{"compound": "H₂S on Pt(111) precovered with 0.25 ML O in fcc sites, (2×2) cell", "system": "adsorbed without dissociation, 0.94/nm²", "method": "rev-vdW-DF2", "shortest bond from adsorbate S to surface Pt [Å]": 2.34}